r2SCAN+rVV10 gives TiBr4 on θ = 0.25 ML O (fcc hollows, 2×2) on Ir(111) (non-dissociative adsorption, θ = 0.98 nm⁻²) (remark: at best metastable, as a reacted form is lower in r2SCAN+rVV10; a bond of the surface opens) a shortest Ti-Ir bond length between adsorbate and surface of 3.24 Å, a shortest Br-Ir bond length between adsorbate and surface of 2.53 Å, a shortest Ti-O bond length between adsorbate and surface of 1.71 Å and a largest Br-Ti bond length change upon adsorption of 0.279 Å.